DFT results

We ran HSE06 on the (001) surface of Be2SnSiAs4 [I-4] (ending in half a plane of BeSn over 2 As, from the bulk band edges) and found that its electron affinity (EA) is 3.6 eV.

When the (101) surface of Cu2InAlTe4 [I-4] (ending in Te over Al, from the bulk band edges) is calculated with HSE06, the electron affinity (EA) is 3.8 eV.

We ran r²SCAN on the (1 1 0) YCu2O4 surface [No. 88] (terminated by a half-occupied layer of Y over O, from the bulk band edges) and found that its electron affinity (EA) is 4.2 eV.

When the (0 1 0) Gd2Cu(SO4)2(TeO3)2 surface [No. 2] (terminated by O over O and GdSO2Te, from the bulk band edges) is calculated with r²SCAN, the electron affinity (EA) is 5.1 eV.

When the (1 0 0) Cs3AlTe3 surface [No. 14] (terminated by Cs over CsTe, from the bulk band edges) is calculated with r2SCAN+rVV10, the electron affinity (EA) is 1.1 eV.

When the (10-11) CsPb(CO3)F surface [No. 187] (terminated by F over Pb, from the bulk band edges) is calculated with r²SCAN, the electron affinity (EA) is 2.5 eV.

When the (100) surface of CsCoCl3·2H2O [Pcca] (ending in half a plane of CsCl over H, from the bulk band edges) is calculated with r2SCAN+U, the electron affinity (EA) is 2.8 eV.

When the (2-1-15) InSiS3 surface [No. 162] (terminated by S (out of In2S6) over 3 S (out of In2S6), Si, In2S3 (out of In2S6), Si, Si, In2S5 (out of In2S6) and Si, from the bulk band edges) is calculated with r2SCAN+rVV10, the electron affinity (EA) is 5.3 eV.

We ran r²SCAN on the (11-22) BaPdWO6 surface [No. 149] (terminated by a half-occupied layer of O over O, a half-occupied layer of O and BaPdW, from the bulk band edges) and found that its electron affinity (EA) is 4.9 eV.

When the (1 1 0) Zn3BeTe4 surface [No. 215] (terminated by ZnBeTe2 over Te, from the bulk band edges) is calculated with HSE06, the electron affinity (EA) is 2.9 eV.

We ran r²SCAN on the (01-18) surface of GaAlP2 [R3m] (ending in GaAlP2 over GaAlP2, from the bulk band edges) and found that its electron affinity (EA) is 3.8 eV.

We ran r2SCAN+rVV10 on the (10-11) BaSrAg2P2 surface [No. 164] (terminated by a half-occupied layer of Sr over Ag, from the bulk band edges) and found that its electron affinity (EA) is 1.9 eV.

We ran HSE06 on the (10-10) surface of Li8TaNb7O24 [R3] (ending in 4 O over Li4TaNb3O4, from the bulk band edges) and found that its electron affinity (EA) is 3.4 eV.

When the (011) surface of La11Y5O24 [C2] (ending in 3 O over 3 O and O, from the bulk band edges) is calculated with r²SCAN, the electron affinity (EA) is 1.8 eV.

When the (2 1 1) cubic PbTiO3 surface [No. 221] (terminated by a half-occupied layer of O over PbTiO, from the bulk band edges) is calculated with HSE06, the electron affinity (EA) is 3.9 eV.

We ran HSE06 on the (1 0 -1) C10H14N2O8P2Zn2 surface [No. 14] (terminated by a half-occupied layer of H over HO (out of HO2), HP, CH, CO2, H, ZnN, C, C, C, C, C, C, ZnN, H, CO2, CH, H, HP, HO2 and 2 H, from the bulk band edges) and found that its electron affinity (EA) is 3.3 eV.

When the (101) surface of Rb2O2 [Immm] (ending in Rb over 2 O, from the bulk band edges) is calculated with HSE06 (remark: The ionisation energy lies outside the usual range, so it may be wrong), the electron affinity (EA) is -0.8 eV.

When the (001) surface of Be4Te3Se [P-4m2] (ending in half a plane of Be over Te, Be, Te, Be and Se, from the bulk band edges) is calculated with r²SCAN, the electron affinity (EA) is 2.9 eV.

We ran r²SCAN on the (1 0 1) chalcopyrite BeGeP2 surface (terminated by a half-occupied layer of P over Be, from the bulk band edges) and found that its electron affinity (EA) is 3.9 eV.

We ran r²SCAN on the (0 0 1) Ba2ZnO3 surface [No. 15] (terminated by O over Ba, from the bulk band edges) and found that its electron affinity (EA) is 0.9 eV.

When the (1 0 -1) monoclinic La2Ti2O7 surface (terminated by O over O, from the bulk band edges) is calculated with HSE06, the electron affinity (EA) is 2.3 eV.

When the (210) surface of Zn2Ge3O8 [P4332] (ending in O over half a plane of Zn and Ge2O3, from the bulk band edges) is calculated with HSE06, the electron affinity (EA) is 4.0 eV.

When the (10-11) La3SnO6 surface [No. 148] (terminated by a half-occupied layer of Sn over O, from the bulk band edges) is calculated with r²SCAN, the electron affinity (EA) is 1.3 eV.

We ran HSE06 on a (1 0 0) slab of thoreaulite (SnTa2O6) (terminated by a half-occupied layer of Sn over O, from the bulk band edges) and found that its electron affinity (EA) is 2.5 eV.